In2AlSb2As (space group P3m1) by PBEsol → E_f -0.12 eV per atom
Sn3Si5 (space group Cm) by PET-MAD-S 1.6 (machine-learned potential) → E_f 0.20 eV per atom
ZrGeSi4N8 (space group Pm) by PBE → E_f -0.84 eV per atom
Sr2NbPbO6 (space group P4/mmm) by TPSS (remark: doubtful: it includes the strain energy of another functional's geometry) → E_f -2.34 eV per atom
Sn2Si4C5Ge (space group Pm) by PET-OMat-S (machine-learned potential) → E_f 0.28 eV per atom
beta-PbO (space group Pbcm), started as Pca21 by optB88-vdW → E_f -1.26 eV per atom; vs measured: formation enthalpy = -217.3 kJ/mol (massicot (yellow), 298.15 K)
vanadium dioxide(B) (space group C2/m) by r2SCAN (remark: doubtful: it includes the strain energy of another functional's geometry) → E_f -2.67 eV per atom; vs measured: VO2 (P21/c): formation enthalpy = -172 kcal/mol (298 K)
Mg3FeAl9As5 (space group P-62m) by PBE → E_f -0.18 eV per atom
K2CuFeH6 (space group P4/mmm) by PBEsol → E_f -0.07 eV per atom
fluorite-type lanthanum dihydride (space group Fm-3m), relaxed from I4/mmm by PBE+D4 → E_f -0.74 eV per atom; vs measured: formation enthalpy = -48.3 kcal/mol (298 K)
NbMoS4, two-dimensional crystal by PBEsol → E_f -1.04 eV per atom
Zn2BVO6 (space group R3) by PBEsol → E_f -1.98 eV per atom